Calculated properties

- NiAuAg6In4 in Cm: rev-vdW-DF2 theoretical band gap 0.00 eV
- MgHg3Ge2Se8 in C2: GLLB-SC theoretical band gap 1.18 eV
- TiCoCuAl in No. 99, +1% uniaxial strain along [100]: r2SCAN meta-GGA theoretical band gap 0.00 eV
- YScO3 in No. 161: HSE06 hybrid DFT theoretical band gap 6.32 eV; vs measured: YScO3 (phase not stated): band gap 5.8 eV (film, co-sputtered on Ge)